formula; space group; case; expt.; functional; remark; magnetic moment [μB per atom]
LaLi3Mn2; P6/mmm, hexagonal; -; -; GGA-PBEsol; not the ground state; 1.11
CrLi2O2; P-3m1, trigonal; -; -; vdW-DF; -; 0.80
Mn2As; P-62m; -; -; optB86b-vdW; -; 1.67
CoInMnO4; C2/c, monoclinic; -; -; PBE+U; -; 1.00
CrN6Nb3Ti2; Cm, monoclinic; -; -; WC; -; 0.17
CoPd; Pm; +6.75% shear strain between [001] and [010]; unstrained CoPd (Fm-3m): saturation moment per atom = 1.16 μB (extrapolated to 0 K and infinite field, magnetic induction); GGA-PBEsol; -; 1.07
FeCoB2; I-4m2; -; -; DFT-LDA; -; 0.37
RbMn3NbO9; Pmn21; -; -; PBE+U; -; 0.64
shandite Co3S2Sn2; -; +1% biaxial strain in the (0001) plane, other dimensions held; unstrained Co3S2Sn2 (shandite, R-3m): saturation moment per atom = 0.124 μB (single crystal); GGA-PBE; -; 0.14
AsCuF4; Cmmm, orthorhombic; at 8 GPa; -; optB88-vdW; -; 0.02
ordered Co2Ge0.5Si0.5; P-6m2, hexagonal; on the lattice of Pd4GeSi; -; DFT-LDA; -; 0.54
Al9CrMg3Si5; P-62m, hexagonal; -; -; GGA-PBE; -; 0.03